ordered In0.25Ga0.5Al0.25P (Amm2) by DFT-PBEsol => mean electron mass 0.19 electron masses
Cd6S4TeSe (C222) by DFT-PBE => mean electron mass 0.08 electron masses